DFT results

1. bare monoclinic HfO2(001), surface Hf atom (bonded to 5 O, and to Cl of the adsorbate; 0.9 Å below the adsorbate-free surface's top heavy atom; one of 2 alike) beside intact adsorbed SiCl4, coverage 0.95 per nm²: r2SCAN on r2SCAN+rVV10 geometries (remark: the surface is metastable, as it has a lower form; at best metastable, as a reacted form is lower) Bader charge on Hf in the ground state 2.59 e, Bader charge of Hf with the core hole (hole charge included) 2.70 e, range of initial-state Hf 4f7/2 core-level shifts among like atoms (max − min) 0.08 eV